Calculated properties

[r²SCAN] LaIn4AgS8 in R3m: wavenumber of the lowest-lying optical phonon at the Brillouin zone centre (negative if imaginary) = 31.27 1/cm
[LDA] Ba2As in I4/mmm: near-Fermi-level density of states (DOS, window half-width ≈ 0.2 eV) = 0.577 states/eV per atom